{"formula": "the aqueous cleavage of the Si-Ge bond of SiH(GeH3)2-GeH3 (a cluster model of SiGe) by HF2⁻", "case": "3 further explicit waters, etchant at 1 mol/L, associative path", "xc": "PBE0-D3(BJ)/SMD//B3LYP-D4", "remark": "this method missed its lab check", "G_rel of the reactant complex (RC) at 25 °C, with the infinitely separated reactants set to zero [kJ mol⁻¹]": 29.3, "free energy of TS1 with respect to the isolated reactants at 25 °C (Si–F formation with 2 H transfers) [kJ mol⁻¹]": 76.0, "ΔG of the first intermediate (adduct) vs. separated reactants at 25 °C [kJ mol⁻¹]": 64.8, "free energy of intermediate 2, with the bond cleaved and a new group on the centre, relative to the isolated reactants at 25 °C [kJ mol⁻¹]": 98.3, "TS3 free energy relative to the reactants at infinite separation (Si-F bond-forming step with H transfer, T = 25 °C) [kJ mol⁻¹]": 104.1, "Gibbs energy at 25 °C of the third reaction intermediate (bond broken, new group bonded to the center) minus that of the separated reactants [kJ mol⁻¹]": 98.1}
{"formula": "aqueous cleavage of the Si-C bond of Si(OH)3-CH2NH2 (a cluster model of a low-k film, as made or after a plasma) by HF2⁻", "case": "3 further explicit waters, etchant at 1 mol/L, associative path", "xc": "PBE0-D3(BJ)/SMD//B3LYP-D4", "remark": "this method missed its lab check", "G_rel of the reactant complex (RC) at 25 °C, with the infinitely separated reactants set to zero [kJ mol⁻¹]": -25.6, "free energy of the Si–F bond-forming transition state TS1 relative to the isolated reactants at 25 °C [kJ mol⁻¹]": 10.4, "Gibbs free energy of the intermediate (adduct) relative to the separated reactants at 25 °C [kJ mol⁻¹]": -2.8, "Gibbs energy at 25 °C of the second transition state, where the Si–C bond is cleaved and hydrogen is transferred, referenced to infinitely separated reactants [kJ mol⁻¹]": 88.7, "free energy of the product complex with respect to the isolated reactants at 25 °C [kJ mol⁻¹]": -120.5}
{"formula": "aqueous-phase H3O⁺-mediated hydrolysis of the P–O linkage in phosphosilicate glass modeled as the PO(OH)2-OSi(OH)3 cluster", "case": "3 further explicit waters, etchant at 1 mol/L, associative path", "xc": "PBE0-D3(BJ)/SMD//B3LYP-D4", "remark": "this method missed its lab check; probably too high, as the hydronium must stay beside the bond", "G_rel of the reactant complex (RC) at 25 °C, with the infinitely separated reactants set to zero [kJ mol⁻¹]": 3.6, "Gibbs free energy of the intermediate (adduct) relative to the separated reactants at 25 °C [kJ mol⁻¹]": 107.0, "relative Gibbs energy of TS2 at 25 °C (P-O cleavage and 2 H transfers, separated reactants set to zero) [kJ mol⁻¹]": 117.8, "free energy of the product complex with respect to the isolated reactants at 25 °C [kJ mol⁻¹]": 9.1}
{"formula": "F⁻-induced Si–O bond scission in the SiO2 model cluster Si(OH)F2-OSiH3 in water", "case": "no further explicit waters, etchant at 1 mol/L, associative path", "xc": "DLPNO-CCSD(T)/CBS//B3LYP-D4 plus ωB97M-V/SMD solvation", "remark": "this method missed its lab check; with so few waters the separated reactants lie too high, so the etchant seems too reactive", "G_rel of the reactant complex (RC) at 25 °C, with the infinitely separated reactants set to zero [kJ mol⁻¹]": -61.7, "G(TS1) − G(separated reactants) for Si–F bond formation with H transfer at 25 °C [kJ mol⁻¹]": -30.9, "Gibbs free energy of the intermediate (adduct) relative to the separated reactants at 25 °C [kJ mol⁻¹]": -97.4, "ΔG_TS2 (Si-O breaking + H transfer, T = 25 °C, relative to the free reactants) [kJ mol⁻¹]": -6.1, "free energy of the product complex with respect to the isolated reactants at 25 °C [kJ mol⁻¹]": -56.3}
{"formula": "HO2⁻ oxidation of the germanium–hydrogen bond of GeH(GeH3)2-H, a cluster representing germanium, in aqueous medium", "case": "4 further explicit waters, etchant at 1 mol/L, one-step oxidation", "xc": "ωB97M-V/SMD//B3LYP-D4", "remark": "this method missed its lab check", "G_rel of the reactant complex (RC) at 25 °C, with the infinitely separated reactants set to zero [kJ mol⁻¹]": 16.3, "free energy of the product complex with respect to the isolated reactants at 25 °C [kJ mol⁻¹]": -332.2}
{"formula": "scission of the Si-N bond of Si(NH2)3-NHSiH3 (a Si3N4 model cluster) by NH2O⁻ in aqueous solution", "case": "3 further explicit waters, etchant at 1 mol/L, associative path", "xc": "ωB97M-V/C-PCM//B3LYP-D4", "remark": "this method missed its lab check", "G_rel of the reactant complex (RC) at 25 °C, with the infinitely separated reactants set to zero [kJ mol⁻¹]": 22.6, "free energy of the Si–O bond-forming transition state TS1 relative to the isolated reactants at 25 °C [kJ mol⁻¹]": 46.9, "ΔG of the first intermediate (adduct) vs. separated reactants at 25 °C [kJ mol⁻¹]": 27.1, "relative free energy of the second transition structure (H transfer) at 25 °C, with the sum of the isolated reactants set to zero [kJ mol⁻¹]": 65.6, "ΔG(separated reactants → adduct Int2) at 25 °C [kJ mol⁻¹]": 70.3, "free energy of the product complex with respect to the isolated reactants at 25 °C [kJ mol⁻¹]": -0.8}
{"formula": "the aqueous cleavage of the Si-Ge bond of SiH2(GeH3)-GeH3 (a cluster model of SiGe) by HCl", "case": "3 further explicit waters, etchant at 1 mol/L, its parts already together, direct path with no adduct", "xc": "LC-ωPBE-D3(BJ)/SMD//B3LYP-D4", "remark": "this method missed its lab check", "G_rel of the reactant complex (RC) at 25 °C, with the infinitely separated reactants set to zero [kJ mol⁻¹]": 30.1, "relative Gibbs energy ΔG of the intermediate (bond cleaved, incoming group bound to the central atom, 25 °C, separated reactants as zero) [kJ mol⁻¹]": 120.1, "free energy of the product complex with respect to the isolated reactants at 25 °C [kJ mol⁻¹]": -13.8}
{"formula": "aqueous cleavage of the Si-O bond of SiH3-OSiH3 (a cluster model of hydrogen silsesquioxane) by water (helped by H3PO4)", "case": "3 further explicit waters, etchant at 1 mol/L, direct path with no adduct", "xc": "ωB97M-V/SMD//B3LYP-D4", "remark": "this method missed its lab check", "G_rel of the reactant complex (RC) at 25 °C, with the infinitely separated reactants set to zero [kJ mol⁻¹]": 29.8, "Gibbs free energy of the transition state (Si–O formation, Si–O cleavage and 3 H transfers) relative to the separated reactants at 25 °C [kJ mol⁻¹]": 76.9, "free energy of the product complex with respect to the isolated reactants at 25 °C [kJ mol⁻¹]": 35.3}
{"formula": "hydrolysis of Si(NH2)3–NHSi(CH3)3 (a cluster mimicking SiCN) at the Si–N bond promoted by H3PO4(aq)", "case": "3 further explicit waters, etchant at 1 mol/L, associative path", "xc": "ωB97M-V/SMD//B3LYP-D4", "remark": "this method missed its lab check", "G_rel of the reactant complex (RC) at 25 °C, with the infinitely separated reactants set to zero [kJ mol⁻¹]": -16.8, "free energy of the Si–O bond-forming transition state TS1 relative to the isolated reactants at 25 °C [kJ mol⁻¹]": 1.8, "ΔG of the first intermediate (adduct) vs. separated reactants at 25 °C [kJ mol⁻¹]": -10.9, "G(TS2, 2 H transfers) − G(separated reactants) at 25 °C [kJ mol⁻¹]": 2.4, "ΔG(separated reactants → adduct Int2) at 25 °C [kJ mol⁻¹]": -68.0, "Gibbs free energy of the third intermediate (adduct) relative to the separated reactants at 25 °C [kJ mol⁻¹]": -54.3}
{"formula": "H3PO4-facilitated splitting of the Si–N linkage of Si(NHSiH3)F2-NHSiH3 (a molecular model of silicon nitride) by water in aqueous media", "case": "3 further explicit waters, etchant at 1 mol/L, associative path", "xc": "PBE0-D3(BJ)/SMD//B3LYP-D4", "remark": "this method missed its lab check", "G_rel of the reactant complex (RC) at 25 °C, with the infinitely separated reactants set to zero [kJ mol⁻¹]": 21.8, "free energy of the Si–O bond-forming transition state TS1 relative to the isolated reactants at 25 °C [kJ mol⁻¹]": 35.3, "ΔG of the first intermediate (adduct) vs. separated reactants at 25 °C [kJ mol⁻¹]": 24.7, "G(TS2, 2 H transfers) − G(separated reactants) at 25 °C [kJ mol⁻¹]": 24.4, "ΔG(separated reactants → adduct Int2) at 25 °C [kJ mol⁻¹]": 2.9, "Gibbs free energy change at 25 °C from the isolated reactants to the third transition state (transfer of hydrogen) [kJ mol⁻¹]": 32.4}
{"formula": "aqueous cleavage of the Al-O bond of Al(OH)2(H2O)-OSi(OH)3 (a cluster model of a silicate of Al) by HO2⁻ (keeping its O-O bond)", "case": "3 further explicit waters, etchant at 1 mol/L, a path on which the metal first binds the new group", "xc": "ωB97M-V/SMD//B3LYP-D4", "remark": "this method missed its lab check; includes the metal's uptake of water; the metal may hold too few waters; forms with a further bridge, which can be much lower, were left out", "G_rel of the reactant complex (RC) at 25 °C, with the infinitely separated reactants set to zero [kJ mol⁻¹]": -68.9, "free energy of TS1 with respect to the isolated reactants at 25 °C (Al–O formation with 2 H transfers) [kJ mol⁻¹]": -7.4, "ΔG(INT1) at 25 °C relative to separated reactants (scissile bond intact, incoming non-water ligand coordinated to the metal) [kJ mol⁻¹]": -61.8, "G(TS2, 2 H transfers) − G(separated reactants) at 25 °C [kJ mol⁻¹]": 1.7, "ΔG(separated reactants → Int2) at 25 °C, with the bond still intact and a new ligand other than water on the metal [kJ mol⁻¹]": -18.2, "Gibbs energy ΔG of the Al–O bond-breaking transition state TS3 at 25 °C referenced to infinitely separated reactants [kJ mol⁻¹]": -14.6}
{"formula": "the aqueous cleavage of the Ti-N bond of Ti(OOH)(OH)2-NHTi(OH)3 (a cluster model of titanium nitride in peroxide) by water", "case": "3 further explicit waters, in pure water, hydrolysis", "xc": "ωB97M-V/SMD//B3LYP-D4", "remark": "this method missed its lab check; includes the metal's uptake of water; the metal may hold too few waters; forms with a further bridge, which can be much lower, were left out", "G_rel of the reactant complex (RC) at 25 °C, with the infinitely separated reactants set to zero [kJ mol⁻¹]": -14.6, "relative free energy of the TS (Ti-O formation, Ti-N cleavage and H transfer, separated reactants = 0, 25 °C) [kJ mol⁻¹]": 8.6, "free energy of the product complex with respect to the isolated reactants at 25 °C [kJ mol⁻¹]": -76.4}
{"formula": "aqueous cleavage of the Ti-N bond of Ti(OOH)(OH)2-NHTi(OH)3 (a cluster model of titanium nitride in peroxide) by HF2⁻", "case": "3 further explicit waters, etchant at 1 mol/L, a path on which the metal first binds the new group", "xc": "ωB97M-V/SMD//B3LYP-D4", "remark": "this method missed its lab check; includes the metal's uptake of water; the metal may hold too few waters; forms with a further bridge, which can be much lower, were left out", "G_rel of the reactant complex (RC) at 25 °C, with the infinitely separated reactants set to zero [kJ mol⁻¹]": 11.4, "G(TS1) − G(separated reactants) for Ti–F bond formation with H transfer at 25 °C [kJ mol⁻¹]": 23.5, "ΔG(INT1) at 25 °C relative to separated reactants (scissile bond intact, incoming non-water ligand coordinated to the metal) [kJ mol⁻¹]": -23.6, "ΔG_TS2 relative to the free reactants (Ti-F bond forming, T = 25 °C) [kJ mol⁻¹]": -4.9, "ΔG(separated reactants → Int2) at 25 °C, with the bond still intact and a new ligand other than water on the metal [kJ mol⁻¹]": -63.1, "Gibbs energy ΔG of the Ti–N bond-breaking transition state TS3 at 25 °C referenced to infinitely separated reactants [kJ mol⁻¹]": -39.6}
{"formula": "SiO2 etching by aqueous HF2⁻ plus NH4⁺ (cluster Si(OSiH3)F2-OSiH3, Si-O bond broken)", "case": "3 further explicit waters, etchant at 1 mol/L, its parts already together, associative path", "xc": "ωB97M-V/C-PCM//B3LYP-D4", "remark": "this method missed its lab check", "G_rel of the reactant complex (RC) at 25 °C, with the infinitely separated reactants set to zero [kJ mol⁻¹]": 26.4, "free energy of the Si–F bond-forming transition state TS1 relative to the isolated reactants at 25 °C [kJ mol⁻¹]": 38.9, "ΔG of the first intermediate (adduct) vs. separated reactants at 25 °C [kJ mol⁻¹]": 10.2, "TS2 free energy at 25 °C referenced to infinitely separated reactants (Si-F bond forming, 3 H transfers) [kJ mol⁻¹]": 41.4, "ΔG(separated reactants → adduct Int2) at 25 °C [kJ mol⁻¹]": 5.8, "Gibbs energy ΔG of the Si–O bond-breaking transition state TS3 at 25 °C referenced to infinitely separated reactants [kJ mol⁻¹]": 17.6}
{"formula": "the aqueous cleavage of the Si-O bond of Si(OSiH3)2(OH)-OSiH3 (a cluster model of SiO2) by water (helped by NH4⁺)", "case": "3 further explicit waters, etchant at 1 mol/L, associative path", "xc": "LC-ωPBE-D3(BJ)/SMD//B3LYP-D4", "remark": "this method missed its lab check", "G_rel of the reactant complex (RC) at 25 °C, with the infinitely separated reactants set to zero [kJ mol⁻¹]": 26.1, "ΔG of the first intermediate (adduct) vs. separated reactants at 25 °C [kJ mol⁻¹]": 87.9, "ΔG(separated reactants → adduct Int2) at 25 °C [kJ mol⁻¹]": 81.0, "free energy of the product complex with respect to the isolated reactants at 25 °C [kJ mol⁻¹]": 35.4}
{"formula": "cleavage of the Si-O bond in Si(SiH3)3-OH (Si cluster model) by aqueous HF", "case": "3 further explicit waters, etchant at 1 mol/L, associative path", "xc": "ωB97M-V/SMD//B3LYP-D4", "remark": "this method missed its lab check", "G_rel of the reactant complex (RC) at 25 °C, with the infinitely separated reactants set to zero [kJ mol⁻¹]": 20.2, "free energy of TS1 with respect to the isolated reactants at 25 °C (Si–F formation with 2 H transfers) [kJ mol⁻¹]": 69.1, "Gibbs free energy of the intermediate (adduct) relative to the separated reactants at 25 °C [kJ mol⁻¹]": 65.1, "free energy of the product complex with respect to the isolated reactants at 25 °C [kJ mol⁻¹]": 5.9}
{"formula": "F⁻-induced Si–H bond scission in the SiGe model cluster Si(GeH3)F2–H in water", "case": "3 further explicit waters, etchant at 1 mol/L, associative path", "xc": "PBE0-D3(BJ)/SMD//B3LYP-D4", "remark": "this method missed its lab check", "G_rel of the reactant complex (RC) at 25 °C, with the infinitely separated reactants set to zero [kJ mol⁻¹]": 46.6, "ΔG of the first intermediate (adduct) vs. separated reactants at 25 °C [kJ mol⁻¹]": -7.1, "Gibbs energy of the second transition state relative to the separated reactants (Si-O forms and Si-F breaks, 25 °C) [kJ/mol]": 56.9, "ΔG(separated reactants → adduct Int2) at 25 °C [kJ mol⁻¹]": 23.8, "TS3 free energy referenced to the free reactants (Si-F bond making, 25 °C) [kJ mol⁻¹]": 67.4, "Gibbs free energy of the third intermediate (adduct) relative to the separated reactants at 25 °C [kJ mol⁻¹]": 22.8}
{"formula": "wet-etch step in which HCl in water breaks the Sc-O bond of the Sc2O3 cluster model Sc(OH)2(H2O)-OSc(OH)2(H2O)", "case": "3 further explicit waters, etchant at 1 mol/L, its parts already together, a path on which the metal first binds the new group", "xc": "ωB97M-V/SMD//B3LYP-D4", "remark": "this method missed its lab check; includes the metal's uptake of water; the metal may hold too few waters; forms with a further bridge, which can be much lower, were left out", "G_rel of the reactant complex (RC) at 25 °C, with the infinitely separated reactants set to zero [kJ mol⁻¹]": -106.8, "free energy of the Sc–Cl bond-forming transition state TS1 relative to the isolated reactants at 25 °C [kJ mol⁻¹]": -94.0, "intermediate free energy referenced to the free reactants (bond not yet broken, entering group other than water bonded to the metal, 25 °C) [kJ mol⁻¹]": -123.1, "Gibbs energy at 25 °C of the second transition state, where the scandium–oxygen bond breaks, referenced to infinitely separated reactants [kJ mol⁻¹]": -52.3, "free energy of the product complex with respect to the isolated reactants at 25 °C [kJ mol⁻¹]": -88.0}
{"formula": "the aqueous cleavage of the Si-N bond of Si(OH)F2-NHSiH3 (a cluster model of silicon nitride) by F⁻", "case": "3 further explicit waters, etchant at 1 mol/L, associative path", "xc": "PBE0-D3(BJ)/SMD//B3LYP-D4", "remark": "this method missed its lab check", "G_rel of the reactant complex (RC) at 25 °C, with the infinitely separated reactants set to zero [kJ mol⁻¹]": 8.7, "free energy of TS1 with respect to the isolated reactants at 25 °C (Si–O formation with 2 H transfers) [kJ mol⁻¹]": 38.8, "ΔG of the first intermediate (adduct) vs. separated reactants at 25 °C [kJ mol⁻¹]": 18.2, "G(TS2, 2 H transfers) − G(separated reactants) at 25 °C [kJ mol⁻¹]": 32.0, "ΔG(separated reactants → adduct Int2) at 25 °C [kJ mol⁻¹]": 5.2, "TS3 free energy referenced to the free reactants (Si-F bond making, 25 °C) [kJ mol⁻¹]": 49.8}
{"formula": "F⁻-mediated aqueous Si–N bond hydrolysis in the SiF3-NHSiH3 cluster model of SiN_x", "case": "3 further explicit waters, etchant at 1 mol/L, associative path", "xc": "ωB97M-V/C-PCM//B3LYP-D4", "remark": "this method missed its lab check", "G_rel of the reactant complex (RC) at 25 °C, with the infinitely separated reactants set to zero [kJ mol⁻¹]": 22.4, "free energy of the Si–F bond-forming transition state TS1 relative to the isolated reactants at 25 °C [kJ mol⁻¹]": 26.4, "ΔG of the first intermediate (adduct) vs. separated reactants at 25 °C [kJ mol⁻¹]": -34.9, "ΔG_TS2 relative to the free reactants (Si-O bond forming, T = 25 °C) [kJ mol⁻¹]": -8.2, "ΔG(separated reactants → adduct Int2) at 25 °C [kJ mol⁻¹]": -11.4, "Gibbs free energy change at 25 °C from the separated reactants to the third transition state (2 H transfers) [kJ mol⁻¹]": 2.4}
{"formula": "the aqueous cleavage of the Zr-N bond of Zr(OH)3-NHZr(OH)3 (a cluster model of the oxidised surface of a nitride of Zr) by H3PO4", "case": "3 further explicit waters, etchant at 1 mol/L, a path on which the metal first binds the new group", "xc": "LC-ωPBE-D3(BJ)/SMD//B3LYP-D4", "remark": "this method missed its lab check; includes the metal's uptake of water; the metal may hold too few waters; forms with a further bridge, which can be much lower, were left out", "G_rel of the reactant complex (RC) at 25 °C, with the infinitely separated reactants set to zero [kJ mol⁻¹]": -159.2, "free energy of the Zr–O bond-forming transition state TS1 relative to the isolated reactants at 25 °C [kJ mol⁻¹]": -156.9, "intermediate free energy referenced to the free reactants (bond not yet broken, entering group other than water bonded to the metal, 25 °C) [kJ mol⁻¹]": -197.7, "free energy of the product complex with respect to the isolated reactants at 25 °C [kJ mol⁻¹]": -232.9}
{"formula": "aqueous cleavage of the Si-H bond of Si(OSiH3)(SiH3)(OH)-H (a cluster model of silicon with oxygen) by F⁻", "case": "3 further explicit waters, etchant at 1 mol/L, associative path", "xc": "LC-ωPBE-D3(BJ)/SMD//B3LYP-D4", "remark": "this method missed its lab check", "G_rel of the reactant complex (RC) at 25 °C, with the infinitely separated reactants set to zero [kJ mol⁻¹]": 29.4, "free energy of the Si–F bond-forming transition state TS1 relative to the isolated reactants at 25 °C [kJ mol⁻¹]": 45.7, "Gibbs free energy of the intermediate (adduct) relative to the separated reactants at 25 °C [kJ mol⁻¹]": 30.1, "relative Gibbs free energy of transition state 2 at 25 °C (Si–H bond cleavage plus 2 H transfers, separated reactants = 0) [kJ mol⁻¹]": 76.1, "free energy of the product complex with respect to the isolated reactants at 25 °C [kJ mol⁻¹]": -62.3}
{"formula": "neutral Sn–O bond hydrolysis in Sn(OH)3–OSn(OH)3 (SnO2 cluster model) in water", "case": "1 further explicit water, in pure water, hydrolysis", "xc": "PBE0-D3(BJ)/SMD//B3LYP-D4", "remark": "this method missed its lab check; includes the metal's uptake of water; the metal may hold too few waters; forms with a further bridge, which can be much lower, were left out", "G_rel of the reactant complex (RC) at 25 °C, with the infinitely separated reactants set to zero [kJ mol⁻¹]": -26.9, "Gibbs energy of activation Δ‡G from separated reactants (tin–oxygen bond cleavage, T = 25 °C) [kJ mol⁻¹]": 0.5, "free energy of the product complex with respect to the isolated reactants at 25 °C [kJ mol⁻¹]": -4.2}
{"formula": "aqueous cleavage of the B-N bond of B(OH)2-NHBH2 (a cluster model of boron nitride) by water", "case": "3 further explicit waters, in pure water, associative path", "xc": "ωB97M-V/C-PCM//B3LYP-D4", "remark": "this method missed its lab check", "G_rel of the reactant complex (RC) at 25 °C, with the infinitely separated reactants set to zero [kJ mol⁻¹]": 15.7, "free energy of the B–O bond-forming transition state TS1 relative to the isolated reactants at 25 °C [kJ mol⁻¹]": 49.2, "Gibbs free energy of the intermediate (adduct) relative to the separated reactants at 25 °C [kJ mol⁻¹]": 47.5, "relative Gibbs energy of TS2 at 25 °C (B-N cleavage and 4 H transfers, separated reactants set to zero) [kJ mol⁻¹]": 122.8, "free energy of the product complex with respect to the isolated reactants at 25 °C [kJ mol⁻¹]": -17.8}
{"formula": "Si–Cl bond cleavage in SiCl3-Cl via acid hydrolysis with H3O⁺ in water", "case": "3 further explicit waters, etchant at 1 mol/L, associative path", "xc": "DLPNO-CCSD(T)/CBS//B3LYP-D4 plus ωB97M-V/SMD solvation", "remark": "this method missed its lab check; probably too high, as the hydronium must stay beside the bond", "G_rel of the reactant complex (RC) at 25 °C, with the infinitely separated reactants set to zero [kJ mol⁻¹]": 54.0, "free energy of the Si–O bond-forming transition state TS1 relative to the isolated reactants at 25 °C [kJ mol⁻¹]": 87.9, "Gibbs free energy of the intermediate (adduct) relative to the separated reactants at 25 °C [kJ mol⁻¹]": 72.0, "relative Gibbs energy of TS2 at 25 °C (Si-Cl cleavage and 2 H transfers, separated reactants set to zero) [kJ mol⁻¹]": 90.3, "free energy of the product complex with respect to the isolated reactants at 25 °C [kJ mol⁻¹]": 33.1}
{"formula": "aqueous cleavage of the Si-H bond of Si(OSiH3)2(SiH3)-H (a cluster model of silicon's native oxide) by F⁻", "case": "3 further explicit waters, etchant at 1 mol/L, associative path", "xc": "DLPNO-CCSD(T)/CBS//B3LYP-D4 plus ωB97M-V/SMD solvation", "remark": "this method missed its lab check", "G_rel of the reactant complex (RC) at 25 °C, with the infinitely separated reactants set to zero [kJ mol⁻¹]": 29.1, "Gibbs free energy of the intermediate (adduct) relative to the separated reactants at 25 °C [kJ mol⁻¹]": 27.7, "Gibbs free energy of TS2 (Si–H bond cleavage with H transfer) relative to the separated reactants at 25 °C [kJ mol⁻¹]": 83.2, "free energy of the product complex with respect to the isolated reactants at 25 °C [kJ mol⁻¹]": -58.8}
{"formula": "the aqueous oxidation of the Si-Ge bond of SiH3-GeH3 (a cluster model of SiGe) by H2O2", "case": "3 further explicit waters, etchant at 1 mol/L, multistep oxidation", "xc": "ωB97M-V/C-PCM//B3LYP-D4", "remark": "this method missed its lab check", "G_rel of the reactant complex (RC) at 25 °C, with the infinitely separated reactants set to zero [kJ mol⁻¹]": 37.9, "Gibbs free energy of the intermediate (adduct) relative to the separated reactants at 25 °C [kJ mol⁻¹]": 111.0, "TS2 free energy at 25 °C referenced to infinitely separated reactants (Ge-O bond making, Si-Ge and O-O bond breaking, H transfer) [kJ mol⁻¹]": 141.2, "free energy of the product complex with respect to the isolated reactants at 25 °C [kJ mol⁻¹]": -394.9}
{"formula": "OH⁻ attack on a Ge(OH)2F-SiH3 cluster representing SiGe with Ge–Si bond rupture in aqueous medium", "case": "3 further explicit waters, etchant at 1 mol/L, associative path", "xc": "ωB97M-V/SMD//B3LYP-D4", "remark": "this method missed its lab check", "G_rel of the reactant complex (RC) at 25 °C, with the infinitely separated reactants set to zero [kJ mol⁻¹]": 0.4, "G(TS1) − G(separated reactants) for Ge–O bond formation with H transfer at 25 °C [kJ mol⁻¹]": 17.5, "Gibbs free energy of the intermediate (adduct) relative to the separated reactants at 25 °C [kJ mol⁻¹]": -29.0, "ΔG_TS2 (Ge-Si breaking + H transfer, T = 25 °C, relative to the free reactants) [kJ mol⁻¹]": 88.4, "free energy of the product complex with respect to the isolated reactants at 25 °C [kJ mol⁻¹]": -61.7}
{"formula": "acid attack by aqueous H3O⁺ on the silicon nitride model cluster Si(NHSiH3)(NH2)2-NH2 with hydrolysis of its Si–N bond", "case": "3 further explicit waters, etchant at 1 mol/L, associative path", "xc": "PBE0-D3(BJ)/SMD//B3LYP-D4", "remark": "this method missed its lab check", "G_rel of the reactant complex (RC) at 25 °C, with the infinitely separated reactants set to zero [kJ mol⁻¹]": -27.7, "free energy of the Si–O bond-forming transition state TS1 relative to the isolated reactants at 25 °C [kJ mol⁻¹]": -4.3, "ΔG of the first intermediate (adduct) vs. separated reactants at 25 °C [kJ mol⁻¹]": -13.9, "ΔG(separated reactants → adduct Int2) at 25 °C [kJ mol⁻¹]": -7.6, "Gibbs free energy of the third intermediate (adduct) relative to the separated reactants at 25 °C [kJ mol⁻¹]": -77.2, "ΔG(TS4) vs. separated reactants (Si–N cleavage, 25 °C) [kJ mol⁻¹]": -50.1}
{"formula": "Si–O bond cleavage in Si(OH)3-OAl(OH)2(H2O) (aluminum silicate cluster model) by OH⁻ in aqueous solution", "case": "3 further explicit waters, etchant at 1 mol/L, associative path", "xc": "ωB97M-V/C-PCM//B3LYP-D4", "remark": "this method missed its lab check; includes the metal's uptake of water; the metal may hold too few waters; forms with a further bridge, which can be much lower, were left out", "G_rel of the reactant complex (RC) at 25 °C, with the infinitely separated reactants set to zero [kJ mol⁻¹]": -92.6, "free energy of TS1 with respect to the isolated reactants at 25 °C (Si–O formation with 2 H transfers) [kJ mol⁻¹]": 27.7, "Gibbs free energy of the intermediate (adduct) relative to the separated reactants at 25 °C [kJ mol⁻¹]": -28.3, "Gibbs energy at 25 °C of the second transition state, where the silicon–oxygen bond breaks, referenced to infinitely separated reactants [kJ mol⁻¹]": -29.6, "free energy of the product complex with respect to the isolated reactants at 25 °C [kJ mol⁻¹]": -66.0}
{"formula": "Si-Si bond cleavage in SiH(SiH3)(OH)-SiH3 (a cluster model of silicon) by HF in aqueous solution", "case": "3 further explicit waters, etchant at 1 mol/L, associative path", "xc": "LC-ωPBE-D3(BJ)/SMD//B3LYP-D4", "remark": "this method missed its lab check", "G_rel of the reactant complex (RC) at 25 °C, with the infinitely separated reactants set to zero [kJ mol⁻¹]": 19.7, "Gibbs free energy of the intermediate (adduct) relative to the separated reactants at 25 °C [kJ mol⁻¹]": 60.3, "Gibbs free energy change from the separate reactants to transition state 2 (Si–Si bond rupture with 2 H transfers) at 25 °C [kJ mol⁻¹]": 102.6, "free energy of the product complex with respect to the isolated reactants at 25 °C [kJ mol⁻¹]": -81.9}
{"formula": "wet-etch step in which HCl in water breaks the Si-O bond of the SiO2 cluster model Si(OH)3-OSiH3", "case": "3 further explicit waters, etchant at 1 mol/L, its parts already together, associative path", "xc": "ωB97M-V/SMD//B3LYP-D4", "remark": "this method missed its lab check", "G_rel of the reactant complex (RC) at 25 °C, with the infinitely separated reactants set to zero [kJ mol⁻¹]": 13.9, "free energy of TS1 with respect to the isolated reactants at 25 °C (Si–Cl formation with 2 H transfers) [kJ mol⁻¹]": 82.5, "Gibbs energy at 25 °C of the second transition state, where the silicon–oxygen bond breaks, referenced to infinitely separated reactants [kJ mol⁻¹]": 85.3, "free energy of the product complex with respect to the isolated reactants at 25 °C [kJ mol⁻¹]": 53.6}